Simulation summary

PET-MAD-S 1.6 (machine-learned potential) gives ZrMo7 in P4/mmm (remark: without LO-TO splitting) a highest zone-center phonon frequency of 248 cm-1. GGA-PBEsol gives Fe7Co2Al3 in Cm, no. 8 a density of 7.253 g/cm³, a mean distance to the nearest neighbour of 2.418 Å, a lattice constant a of 13.24 Å, a lattice constant b of 3.989 Å, a lattice constant c of 5.653 Å and a β of the conventional cell of 115.2 °. HISS gives C40 TaGe2 an elastic constant C33 of 471.0 GPa, an elastic constant C44 of 124.3 GPa, a Poisson's ratio (Hill average) of 0.206, a longitudinal speed of sound in a polycrystal of 5.555 km/s, a transverse speed of sound in a polycrystal of 3.380 km/s and an elastic Debye temperature of 443.6 K. PET-OMAD-S+D3(BJ) (machine-learned potential) gives ordered BaSe0.8Te0.2 in I4/m, no. 87 a shear modulus (Hill average) of 20.90 GPa, a Young's modulus (Hill average) of 53.54 GPa, an elastic constant C11 of 89.63 GPa, an elastic constant C12 of 22.79 GPa, an elastic constant C13 of 10.24 GPa and an elastic constant C33 of 100.8 GPa. GGA-PBEsol predicts that CsTiSe2 in C2/c (-2% biaxial strain in the (100) plane) has a largest spin moment on one atom of 0.814 μB, an energy relative to the unstrained cell of 3.431 meV/atom and a mean in-plane stress, positive in tension of -0.758 GPa. SevenNet-l3i5 (machine-learned potential) predicts that FeMn5 in P4/mmm, no. 123 has an elastic constant C44 of 154.8 GPa, a Poisson's ratio (Hill average) of 0.346, a longitudinal speed of sound in a polycrystal of 6.638 km/s, a transverse speed of sound in a polycrystal of 3.224 km/s and an elastic Debye temperature of 490.0 K. HSE06 hybrid DFT gives Cs2TlRhF6 in Fm-3m, no. 225 a density of 5.652 g/cm³, a mean distance to the nearest neighbour of 2.320 Å, a lattice constant a of 9.312 Å and a mean distance from the Tl site to its 6 nearest neighbours of 2.669 Å. GGA-PBEsol gives MgCdAgInS4 in Cm, no. 8 (sheared by +5.4% between the [001] and [010] axes) an onset of strong absorption (10 per μm) of 2.792 eV, a reflectance at 589 nm of 21.20 %, a refractive index at 589 nm of 2.676, an extinction coefficient at 589 nm of 0.266, a refractive index at 193 nm of 2.337 and an extinction coefficient at 193 nm of 1.663.